wurtzite BeO (P63mc), C on Be's site, charge +2
functional: r²SCAN
off-center displacement of C: 0.00 Å

PtAl2 (platinum dialuminide) (#225), Pt-rich by 0.2 at.%
functional: r2SCAN + dilute-defect thermodynamics
remark: this method missed its lab check on diffusion in compounds
effective activation energy for Al vacancy-mediated diffusion at 300 °C (formation + migration): 2.86 eV
effective diffusion activation energy at 300 °C, divacancy mechanism, including formation and migration terms: 4.96 eV
apparent activation energy for interstitial-mediated diffusion at 300 °C, Al interstitial, formation plus migration: 2.17 eV
apparent activation energy for interstitial-mediated diffusion at 300 °C, Pt interstitial, formation plus migration: 2.58 eV

Zr–N bond cleavage in Zr(OH)3-NHZr(OH)3 (a cluster model of an oxidized zirconium nitride surface) by HF2⁻ in aqueous solution, 3 additional explicit water molecules, 1 M etchant, pathway in which the metal first binds the incoming group
functional: B3LYP-D4/C-PCM
remark: this method missed its lab check; rough, as its top isn't a saddle; the metal has fewer neighbors than in many solids, so may react far more easily than its film; the metal may hold too few waters; ωB97M-V's barriers on metals are below measured ones; forms with a further bridge, which can be much lower, were left out
Gibbs free energy at 25 °C of the upper point relative to the lower point (points taken from the ωB97M-V barrier): 58.1 kJ mol⁻¹

InGaZnO4 quenched into the amorphous state at 270 K ps⁻¹, In atom (bonded to 5 O at 2.04 to 2.39 Å), quenched sample no. 2, free of defects
functional: r²SCAN
remark: such values missed their lab check, which had only other elements; a learned potential made the glass
QCC C_Q for In-115: 188 MHz
quadrupolar asymmetry: 0.41

4H-carborundum, P-C pair (P_{Si}–C_{i}), 4H structure, charge state -1, at the silicon site coordinated by 4 carbon atoms at 1.89 to 1.90 Å
functional: r²SCAN
Bader charge of one C atom 0.8 Å from the defect center: -1.82 e
Bader charge of one C atom 1.9 Å from the defect center: -2.45 e
Bader charge of one C atom 2.1 Å from the defect center: -2.07 e
Bader charge of one C atom 2.2 Å from the defect center: -2.54 e
Bader charge of one C atom 2.3 Å from the defect center: -2.54 e
Bader charge of one Si atom 2.3 Å from the defect center: 2.69 e

phosphosilicate glass (PSG) with P:Si = 1:8 (Si32P4O74 model), one CO2 molecule, at rest in the deepest energy well of a single cell, centered 2.64 Å from the closest atom of the undisturbed matrix, with a closest contact of 2.68 Å between C and O
functional: r2SCAN+rVV10
remark: the glass is a bond-switching model
ω_harm of the guest (7th highest mode, fixed host): 130 cm⁻¹
ω_harm of the guest (8th highest mode, fixed host): 110 cm⁻¹
ω_harm of the guest (9th highest mode, fixed host): 60 cm⁻¹

Br loss from SiBrCl2* to give SiCl2* and Br* on the Si-terminated (210) facet of TiSi (axis convention b < c < a)
functional: harmonic transition-state theory on r2SCAN+rVV10//rev-vdW-DF2
remark: the same calculation in rev-vdW-DF2 missed its lab check on barriers
log10 kf(200 °C) in s⁻¹: 11.6
log10 kf(300 °C) in s⁻¹: 11.8
log10 kf(400 °C) in s⁻¹: 11.9
common logarithm of the rate constant of the back reaction in s⁻¹ per site, at 300 °C and unit coverages: 11.1

Ru (ruthenium metal) (#194), isolated 0.64 nm thick (0001) slab, 3 atomic layers thick, top surface covered by an ordered fluorine overlayer at 7.9 atoms nm⁻², T = 300 K, current ∥ [11-20]
functional: r²SCAN
remark: not checked against measurements
Sharvin conductance per unit width: 11.7 G₀/nm
Sharvin conductance per unit cross section GSh/A: 1.42 ×10¹⁵ S/m²
bulk-normalized ballistic conductance per area: 0.972
conductivity relative to bulk at the same constant relaxation time: 0.827
ballistic conductance relative to the clean film along the same crystal direction: 0.868

rhombohedral perovskite lanthanum aluminum oxide, O vacancy (VO), lowest-energy structure taken separately for each charge
functional: HSE
remark: rough, as the host's stress is far from linear; not checked against measurements
hydrostatic strain-induced shift in formation energy for charge state q = 0 at ΔV/V = -1.5%: -27 meV
hydrostatic strain-induced shift in formation energy for charge state q = 0 at ΔV/V = +1.5%: 19 meV
change in defect formation energy at +2% biaxial strain in the (001) plane for charge state 0: 30 meV
strain-induced shift in formation energy for the lowest-energy defect orientation, uniaxial stress along [100], -1% strain, q = 0: -22 meV
strain-induced shift in formation energy for the lowest-energy defect orientation, uniaxial stress along [100], +1% strain, q = 0: -11 meV

Ti(NH)Br2* dissociation to Ti(NH)Br* + Br* on the TiN(100) surface exposing both N and Ti
functional: RPBE//rev-vdW-DF2
remark: this method puts whole depositions too far uphill
reaction energy for separately adsorbed reactants and products: 0.77 eV

In-Ga-Zn oxide (amorphous, 5:1:6 metal atomic ratio), O atom (bonded to 1 In, 1 Ga and 2 Zn; 3.28 Å from the defect) at interstitial H (charge -1; as H on metal; nearest metals Zn at 1.6 Å, Zn at 1.7 Å, In at 2.7 Å, In at 3.4 Å and Ga at 3.6 Å)
functional: LAK on r2SCAN geometries
remark: such values missed their lab check; a learned potential made the glass; usually not the lowest form at this charge; includes a lasting rearrangement of the glass
C_Q (e²qQ/h) of ¹⁷O: 3.53 MHz

acid attack by aqueous H3O⁺ on the silicon nitride model cluster Si(NH2)2F-NHSiH3 with hydrolysis of its Si–N bond, no further explicit waters, etchant at 1 mol/L, associative path
functional: ωB97M-V/SMD//B3LYP-D4
remark: this method missed its lab check; probably overstates the barrier, as another protonated group would leave first; a lower path may exist; with so few waters the separated reactants lie too high, so the etchant seems too reactive; ωB97M-V's Si-N barriers are far below those from measured etch rates
Gibbs free energy barrier at 25 °C (largest rise from the reactants or any preceding minimum): 132.3 kJ mol⁻¹
base-10 logarithm of the per-bond Eyring rate in s⁻¹ at 25 °C and an etchant concentration of 1 mol L⁻¹: -10.4